Calculated properties

AlN (P63mc), cleavage through a sheet of interstitial H in the (10-10) plane, wurtzite structure, 1.62 H per nm² or 1 per 4 primitive cells of the plane, neutral cell, cut between atomic planes 1.79 Å apart, with Al and N outermost on both sides by DFT (r2SCAN) (remark: not checked against measurements) → change in the rigid work of separation per H atom (from the pure crystal's) -1.13 eV, peak traction (in rigid separation) 43.0 GPa, relative change in the peak traction (from the pure crystal's) -3.5 %
Ru (P6_3/mmc), cleavage fracture along a (0001) sheet of H_i defects, H areal density 31.58 nm⁻², i.e. 2 per 2D primitive cell, uncharged cell, interlayer spacing 2.13 Å at the cut by r²SCAN+rVV10 on r²SCAN geometries (remark: not checked against measurements) → change in the rigid work of separation per H atom (from the pure crystal's) -0.43 eV, peak traction (in rigid separation, estimated at r2SCAN's peak opening) 32.5 GPa, relative change in the peak traction (from the pure crystal's, estimated at r2SCAN's peak opening) -20.9 %